When a shorted capacitor of tetragonal (P42/nmc) ZrO2 (100) between O-ended IrO2(100) electrodes (8 cation planes thick, clamped to the polar phase's lattice, pseudocubic indices, fourfold axis in the plane along the polar phase's long axis, rutile IrO2 strained to fit the film, single domain) is calculated with r2SCAN+rVV10 (remark: not checked against measurements), the lower principal strain of the electrode to fit the film (positive if tensile) is -4.2 % and the higher principal strain of the electrode to fit the film (positive if tensile) is -2.5 %.